Calculated properties

interstitial O in amorphous InGaZnO4, at a site where it rests at charge 0 as a peroxide ion, with O bonded to Ga at 1.86 Å, Ga at 2.25 Å, and O bonded to Zn at 1.92 Å by hybrid DFT (HSE06) (remark: a learned potential made the glass; not checked against measurements, and a related check on crystals missed; a single hole may be bound too weakly; one site in one model; includes a lasting rearrangement of the glass) -> correlation energy U including structural relaxation -0.10 eV